Computed values

Calculations on ordered Ta0.5Nb0.5P in Imm2 (+3% shear strain between [010] and [001]) with DFT-PBE yield a mean distance to the nearest neighbour of 2.525 Å, a shortest distance from Ta to its first shell of neighbours of 2.513 Å and a longest distance from Ta to its first shell of neighbours of 2.561 Å. With DFT-PBE, we obtain for FeS in Fm-3m (remark: not the ground state) a net moment of 1.7 μB/atom. With CHGNet 0.3.0 (machine-learned potential), we obtain for CoPdF4 in Cmmm (+1.5% biaxial strain in the (001) plane) an energy relative to the unstrained cell of 1.279 meV/atom and a mean in-plane stress, positive in tension of 0.985 GPa. Calculations on rutile HfO2 (+3% uniaxial strain along [110], other dimensions held) with DFT-PBE yield a hole mass (harmonic mean over directions) of 2.265 m_e.